Task: estimate the r2SCAN result for a Zn atom (neighbours O at 1.95, 2.10 and 2.16 Å; nearest metal Ga at 2.85 Å; 3.02 Å from the defect) with the most spin in its sphere at an O vacancy holding one H (charge 0; as H on metal; the missing O was bonded to 1 Ga and 3 Zn; nearest metals Ga at 1.8 Å, Zn at 2.1 Å, Zn at 2.2 Å, Zn at 3.0 Å and Ga at 3.3 Å) in amorphous Ga-Zn-O with Ga:Zn = 1:2 (remark: not checked against measurements; a learned potential made the glass; the isotropic part lacks core polarization; this form is never the stable one in HSE06).
Answer: isotropic ⁶⁷Zn hyperfine coupling 686 MHz, principal ⁶⁷Zn hyperfine value (smallest in size) 674 MHz, principal ⁶⁷Zn hyperfine value (middle in size) 675 MHz and principal ⁶⁷Zn hyperfine value (largest in size) 707 MHz

Task: estimate the r2SCAN result for a Zn atom (neighbours O at 1.99, 2.00, 2.02, 2.26 and 2.35 Å; nearest metal Ga at 2.87 Å; 4.2 Å from the defect) at an O vacancy (charge +1; the missing O was bonded to 1 Ga and 2 Zn; nearest metals Ga at 1.5 Å, Zn at 2.1 Å, Zn at 2.2 Å, Ga at 2.9 Å and Ga at 3.2 Å) in amorphous Ga-Zn-O with Ga:Zn = 1:1 (remark: not checked against measurements; a learned potential made the glass; the isotropic part lacks core polarization; this form is never the stable one in HSE06).
Answer: isotropic ⁶⁷Zn hyperfine coupling 11.3 MHz, principal ⁶⁷Zn hyperfine value (smallest in size) 10.7 MHz, principal ⁶⁷Zn hyperfine value (middle in size) 11.1 MHz and principal ⁶⁷Zn hyperfine value (largest in size) 12.2 MHz

Q: What does HSE06 on r2SCAN geometries give for a Zn atom (neighbours O at 1.86, 1.91 and 1.92 Å; nearest metal Zn at 2.98 Å; 2.32 Å from the defect) at an O vacancy (charge +1; the missing O was bonded to 1 In, 1 Ga and 2 Zn; nearest metals Ga at 1.9 Å, Zn at 2.0 Å, Zn at 2.3 Å, In at 2.8 Å and Ga at 3.5 Å) in amorphous In-Ga-Zn-O (In:Ga:Zn = 1:3:6) (remark: not checked against measurements; a learned potential made the glass; the isotropic part lacks core polarization; this form is never the stable one in HSE06)?
A: The isotropic ⁶⁷Zn hyperfine coupling is -6.2 MHz, the principal ⁶⁷Zn hyperfine value (smallest in size) is -2.8 MHz, the principal ⁶⁷Zn hyperfine value (middle in size) is -7.6 MHz and the principal ⁶⁷Zn hyperfine value (largest in size) is -8.3 MHz.

Q: What does HSE06 on r2SCAN geometries give for a Zn atom (neighbours O at 2.07, 2.08, 2.10 and 2.15 Å; H at 1.65 Å; nearest metal Zn at 2.74 Å; 1.65 Å from the defect) at an O vacancy holding one H (charge 0; as H on metal; the missing O was bonded to 1 In and 3 Zn; nearest metals In at 1.6 Å, Zn at 2.2 Å, Zn at 2.3 Å, Zn at 3.0 Å and In at 3.2 Å) in amorphous InGaZnO4 (remark: not checked against measurements; a learned potential made the glass; it may ionize in a larger cell; the isotropic part lacks core polarization; this form is never the stable one in HSE06)?
A: The isotropic ⁶⁷Zn hyperfine coupling is 216 MHz, the principal ⁶⁷Zn hyperfine value (smallest in size) is 209 MHz, the principal ⁶⁷Zn hyperfine value (middle in size) is 211 MHz and the principal ⁶⁷Zn hyperfine value (largest in size) is 228 MHz.

Q: What does r2SCAN give for a Zn atom (neighbours O at 1.91, 1.99, 2.04 and 2.15 Å; H at 1.71 Å; nearest metal Ga at 2.98 Å; 1.71 Å from the defect) at interstitial H (charge 0; as H on metal; nearest metals Zn at 1.7 Å, Zn at 1.9 Å, Zn at 2.7 Å, In at 2.8 Å and Zn at 2.8 Å) in amorphous In-Ga-Zn-O (In:Ga:Zn = 1:3:2) (remark: a learned potential made the glass; the isotropic part lacks core polarization; this form is never the stable one in HSE06)?
A: The isotropic ⁶⁷Zn hyperfine coupling is -2.9 MHz, the principal ⁶⁷Zn hyperfine value (smallest in size) is -11.1 MHz, the principal ⁶⁷Zn hyperfine value (middle in size) is -15.7 MHz and the principal ⁶⁷Zn hyperfine value (largest in size) is 18.2 MHz.

Q: What does r2SCAN give for a Zn atom (neighbours O at 1.85, 1.91 and 2.10 Å; nearest metal Zn at 2.73 Å; 1.89 Å from the defect) at an O vacancy (charge +1; the missing O was bonded to 1 In and 3 Zn; nearest metals Zn at 1.6 Å, Zn at 1.9 Å, In at 2.5 Å, Zn at 3.2 Å and Zn at 3.5 Å) in amorphous In-Ga-Zn-O (In:Ga:Zn = 2:1:2) (remark: not checked against measurements; a learned potential made the glass; the isotropic part lacks core polarization; this form is never the stable one in HSE06)?
A: The isotropic ⁶⁷Zn hyperfine coupling is 150 MHz, the principal ⁶⁷Zn hyperfine value (smallest in size) is 140 MHz, the principal ⁶⁷Zn hyperfine value (middle in size) is 145 MHz and the principal ⁶⁷Zn hyperfine value (largest in size) is 167 MHz.

Task: estimate the LAK on r2SCAN geometries result for a Zn atom (neighbours O at 1.94, 1.94 and 2.00 Å; nearest metal Ga at 2.96 Å; 1.93 Å from the defect) at an O vacancy (charge +1; the missing O was bonded to 1 Ga and 2 Zn; nearest metals Ga at 1.8 Å, Zn at 1.9 Å, Zn at 2.6 Å, Zn at 2.8 Å and Zn at 2.9 Å) in amorphous Ga-Zn-O with Ga:Zn = 1:5 (remark: not checked against measurements; a learned potential made the glass; the isotropic part lacks core polarization; this form is never the stable one in HSE06).
Answer: isotropic ⁶⁷Zn hyperfine coupling 63.9 MHz, principal ⁶⁷Zn hyperfine value (smallest in size) 55.1 MHz, principal ⁶⁷Zn hyperfine value (middle in size) 58.4 MHz and principal ⁶⁷Zn hyperfine value (largest in size) 78.3 MHz

Task: estimate the LAK on r2SCAN geometries result for a Zn atom (neighbours O at 1.90, 1.98, 1.98 and 2.05 Å; nearest metal Zn at 2.93 Å; 2.38 Å from the defect) at interstitial H (charge 0; as H on metal; nearest metals Zn at 1.8 Å, Zn at 2.4 Å, Zn at 2.4 Å, Zn at 2.7 Å and Zn at 3.1 Å) in amorphous In-Ga-Zn-O (In:Ga:Zn = 1:1:2) (remark: a learned potential made the glass; the isotropic part lacks core polarization; this form is never the stable one in HSE06).
Answer: isotropic ⁶⁷Zn hyperfine coupling -13.6 MHz, principal ⁶⁷Zn hyperfine value (smallest in size) -10.8 MHz, principal ⁶⁷Zn hyperfine value (middle in size) -13.5 MHz and principal ⁶⁷Zn hyperfine value (largest in size) -16.4 MHz

Task: estimate the r2SCAN result for a Zn atom (neighbours O at 2.00, 2.00, 2.02 and 2.06 Å; H at 1.84 Å; nearest metal Zn at 2.85 Å; 1.84 Å from the defect) at interstitial H (charge 0; as H on metal; nearest metals Zn at 1.7 Å, Zn at 1.8 Å, Zn at 2.8 Å, Zn at 2.9 Å and In at 2.9 Å) in amorphous In-Zn-O with In:Zn = 1:3 (remark: a learned potential made the glass; the structure isn't a minimum in HSE06; the isotropic part lacks core polarization; this form is never the stable one in HSE06).
Answer: isotropic ⁶⁷Zn hyperfine coupling -23.1 MHz, principal ⁶⁷Zn hyperfine value (smallest in size) -11.1 MHz, principal ⁶⁷Zn hyperfine value (middle in size) -26.2 MHz and principal ⁶⁷Zn hyperfine value (largest in size) -31.9 MHz

Q: What does HSE06 on r2SCAN geometries give for a Zn atom (neighbours O at 1.94, 1.94, 2.07 and 2.20 Å; nearest metal Ga at 3.12 Å; 2.19 Å from the defect) at an O vacancy (charge +1; the missing O was bonded to 3 Ga and 1 Zn; nearest metals Ga at 1.6 Å, Zn at 2.2 Å, Ga at 2.5 Å, Ga at 2.5 Å and Ga at 3.2 Å) in amorphous Ga-Zn-O with Ga:Zn = 5:1 (remark: not checked against measurements; a learned potential made the glass; the isotropic part lacks core polarization; this form is never the stable one in HSE06)?
A: The isotropic ⁶⁷Zn hyperfine coupling is 8.5 MHz, the principal ⁶⁷Zn hyperfine value (smallest in size) is 6.7 MHz, the principal ⁶⁷Zn hyperfine value (middle in size) is 7.7 MHz and the principal ⁶⁷Zn hyperfine value (largest in size) is 11.2 MHz.

Q: What does r2SCAN give for a Zn atom (neighbours O at 1.93, 1.94 and 2.03 Å; nearest metal Ga at 2.64 Å; 3.05 Å from the defect) at an O vacancy holding one H (charge 0; as H on metal; the missing O was bonded to 2 Ga and 1 Zn; nearest metals Ga at 1.9 Å, Ga at 2.0 Å, Zn at 2.1 Å, Ga at 2.6 Å and Zn at 3.1 Å) in amorphous Ga-Zn-O with Ga:Zn = 2:1 (remark: not checked against measurements; a learned potential made the glass; the isotropic part lacks core polarization; this form is never the stable one in HSE06)?
A: The isotropic ⁶⁷Zn hyperfine coupling is 179 MHz, the principal ⁶⁷Zn hyperfine value (smallest in size) is 167 MHz, the principal ⁶⁷Zn hyperfine value (middle in size) is 171 MHz and the principal ⁶⁷Zn hyperfine value (largest in size) is 198 MHz.

Task: estimate the HSE06 on r2SCAN geometries result for a Zn atom (neighbours O at 1.97, 1.98, 1.98 and 2.01 Å; H at 1.72 Å; nearest metal Zn at 2.80 Å; 1.72 Å from the defect) at interstitial H (charge 0; as H on metal; nearest metals Zn at 1.7 Å, In at 2.3 Å, Zn at 2.4 Å, Zn at 2.6 Å and In at 3.2 Å) in amorphous In-Zn oxide (In:Zn = 2:1) (remark: a learned potential made the glass; the structure isn't a minimum in HSE06; the isotropic part lacks core polarization; this form is never the stable one in HSE06).
Answer: isotropic ⁶⁷Zn hyperfine coupling -63.4 MHz, principal ⁶⁷Zn hyperfine value (smallest in size) -42.0 MHz, principal ⁶⁷Zn hyperfine value (middle in size) -68.3 MHz and principal ⁶⁷Zn hyperfine value (largest in size) -79.8 MHz